First-principles data

interstitially dissolved F at the [001] symmetric tilt Σ5 (210) boundary in CsCl-type RuAl, 1.19 nm² per solute atom / DFT (PBEsol) (remark: not checked against measurements) / E_seg at the most stable site, relative to a bulk RuAl interstitial site (negative = bound) -2.01 eV
F interstitial at the coincidence-site-lattice interface between RuAl(110) and N-terminated TiN(111), A = 1.64 nm² per solute, coincidence lattice of 13:21 surface meshes, azimuthal rotation 11.3°, TiN strained by 1.7% and -1.2% / RPBE (remark: not checked against measurements; an idealized interface, with no sites tried inside the TiN; a lower, rearranged form isn't counted) / E_seg at the most stable site, relative to a bulk RuAl interstitial site (negative = bound) -1.62 eV
interstitial C at the coincidence interface of RuAl(110) with Ti(0001), one solute atom per 1.26 nm², matched at 10:18 surface cells, rotated by 5.3°, Ti strained by -2.2% and -4.2% / RPBE (remark: not checked against measurements; an idealized interface, with no sites tried inside the Ti) / E_seg at the most stable site, relative to a bulk RuAl interstitial site (negative = bound) -1.51 eV